First-principles data

At the DD-PBE0 on HSE06 geometries level, a N–vacancy defect pair (N$_\text{B}$–v$_\text{B}$) in h-boron nitride (P6$_{3}$/mmc) (defect charge +1, spin quantum number S = 1, quasi-C2v symmetry, lattice fixed at experiment) shows a total net spin on boron atoms of 0.27 electrons and a total net spin on nitrogen atoms of 1.73 electrons.

At the DFT-HSE06 level, B on C's site next to interstitial H in 3C-SiC (F-43m) (3C polytype, charge +1, spin 1/2, about C2v symmetry) (remark: probably depends on the cell's size) shows a total net spin on boron atoms of 0.24 electrons, a total net spin on carbon atoms of 0.60 electrons, a total net spin on hydrogen atoms of 0.01 electrons and a total net spin on silicon atoms of 0.15 electrons.